First-principles data

Calculations on the (1 0 0) face of CoRh2Mo (#139) (3.8 Å film) with DFT (PBEsol) yield a near-Fermi-level density of states (DOS, window half-width ≈ 0.2 eV) of 1.353 states/eV per atom and a max. atomic spin moment ms of 0.000 Bohr magnetons.
Calculations on the (1 1 0) face of Zn2Mg3Sr4 (#12) (12.8 Å film) with DFT (PBEsol) yield a near-Fermi-level density of states (DOS, window half-width ≈ 0.2 eV) of 0.938 states/eV per atom.
With r²SCAN+D3(BJ), we obtain for Sn(Ta) (site 1 of 2) in 4Hc-tantalum diselenide (#186) (1 in 12) a unit-cell edge length a of 3.477 Å, a unit-cell parameter c of 25.68 Å, a ⟨dNN⟩ (dopant site, 6-fold coordination) of 2.758 Å and a volume change per atom of 1.847 %.
Calculations on Mg(Sn) in chalcopyrite cadmium tin phosphide (1 in 8) with r2SCAN meta-GGA yield a substitution energy E_sub of 0.8 eV.
Calculations on CaGa2Al (Pnma) with SevenNet-0 (machine-learned potential) yield a compression modulus of 51 GPa.
With rVV10, we obtain for AgSc3Mg2 (#123) (remark: doubtful: it includes the strain energy of another functional's geometry) a formation energy of -0.1 eV per atom.
Calculations on the (1 1 0) face of Cd2OTe (#122) (6.1 Å film) with HSE06 hybrid DFT yield a calculated band gap of 1.7 eV.
With WC, we obtain for the (0 0 1) face of AuHf4S8 (#216) (10.4 Å film) a near-Fermi-level density of states (DOS, window half-width ≈ 0.2 eV) of 0.259 states/eV per atom.
With HSE06 hybrid DFT, we obtain for GaIn6P7 (#44) a calculated largest Eg near the Fermi energy of 1.469 eV and a calculated ε(lowest unoccupied) − ε(highest occupied) of 1.469 eV.
With r²SCAN+SOC, we obtain for Si substituting for V in D022 VAl3 (I4/mmm) (1 in 9) a near-Fermi-level density of states (DOS, window half-width ≈ 0.4 eV) of 0.396 states/eV per atom.
With PET-MAD-S 1.6 (machine-learned potential), we obtain for MoNb2ZrN4 (#156) (remark: without LO-TO splitting) a highest Γ-point phonon frequency of 668 cm⁻¹.
Calculations on Cu2Ca4S5O (#12) with r2SCAN meta-GGA yield an average volume per atom of 19 Å³/atom.